According to DFT (r2SCAN), InScN2 in P-3m1 (P-3m1 order with 25% unlike pairs) has an E − E(P-3m1 order, 50% unlike pairs) of -8.031 meV/atom.